compound; space group; functional; remark; result
monoclinic SnGe2O6; C2/c; evGW0 from r2SCAN; -; least direct gap by evGW0 5.63 eV
inverse spinel NiGa2O4; Imma; r2SCAN+U+rVV10; -; energy of formation -1.95 eV/atom
orthorhombic TiSn3O8(001); Immm; DFT-r2SCAN; -; ionization energy 7.81 eV
rhombohedral TlMn4S8; R-3m; DFT-r2SCAN; the magnetic order is undecided; "largest atomic moment 3.35 μB; magnetisation 0.49 T; size of the spin polarisation at Fermi level 100 %; lead of parallel spins over the best other order 1 meV per magnetic atom"
Pt2Sb3Te; P-3m1; r2SCAN+rVV10; -; "shear modulus 25 GPa; Young's modulus 66 GPa"
MnN; F-43m; DFT-r2SCAN; -; energy of formation -0.44 eV/atom
rhombohedral GdH2Cl; R-3m; r2SCAN+rVV10; -; "barrier to sliding 1.17 meV/Å²; barrier to sliding, at the harder gap if there are two 1.17 meV/Å²"
cubic NaPm3Se4; Pm-3m; r2SCAN+rVV10; 4f moments left out; net moment 0.00 μB/atom